formula & space group & case & method & result \\
\hline
Co2Er2U & C2/c, #15 & - & r2SCAN & density 11.36 g/cm^3; energy relative to competing phases 4 meV/atom; density of states at the Fermi level 0.93 per eV per atom \\
Cu2GaAlS4 & I-4 & - & r2SCAN & mean atomic volume 18 Å³ per atom \\
IrNdSi3 & I4mm, #107 & (100) surface plane & r2SCAN & surface energy γ 1.3 J m-2 \\
GaNbO3 & C2/m, #12 & - & HSE06 & magnetic moment 0.0 μ_B/atom \\